Computed values

gas-phase protolysis MnCp2 + HBr → MnCpBr + CpH
functional: transition-state theory with Eckart tunneling on ωB97M-V//ωB97X-D3(BJ)
remark: this method missed its lab check on rates; a ground state's spin is unsure
log10 of the reaction probability per collision (100 °C, high-pressure limit): -5.8
log10 of the reaction probability per collision (200 °C, high-pressure limit): -5.3
log10 of the reaction probability per collision (300 °C, high-pressure limit): -5.0
log10 of the reaction probability per collision (400 °C, high-pressure limit): -4.8

clean InP (111)A substrate with the (2×2) surface structure, reaction CBr4(g) → CBr3* + Br* (dissociative adsorption; CBr3 goes to the P atom and Br to the In atom) at two bonded surface atoms (bare In and bare P), 1.80 nm² supercell
functional: HSE06-D3(BJ)//r2SCAN+rVV10
remark: not checked against measurements
adsorption energy before reaction (negative if bound): -0.73 eV
reaction energy (from the separated reactants to the product): -1.52 eV

bare Si(001)-(2×1) surface, biaxial strain −3.0%, neutral Te atom on Si's site, 2.22 nm² supercell
functional: r2SCAN+rVV10
remark: this method missed its lab check; includes a rearrangement of the surface; may include the trapping of the dopant's carrier
segregation energy from the ninth atomic layer to the top atomic layer (negative if favourable): -3.61 eV
segregation energy from the ninth atomic layer to the third atomic layer (under a dimer row) (negative if favourable): -1.06 eV
segregation energy from the ninth atomic layer to the fourth atomic layer (under a dimer row) (negative if favourable): -1.23 eV

the reaction N2H4* → 2 NH2* on Rh(211) precovered with 1.7 hfac per nm², 1.78 nm² cell, hfac: hexafluoroacetylacetonate
functional: harmonic transition-state theory on r2SCAN+rVV10//rev-vdW-DF2
remark: the same calculation in rev-vdW-DF2 missed its lab check on clean surfaces' barriers; the layer has a lower arrangement that the search missed; the search may have missed a lower arrangement of the layer; any barrier to entering the layer is left out; the slab's lower magnetic state isn't used
log10 of the reaction probability per collision from the gas (300 °C, if the layer doesn't block it): 0.0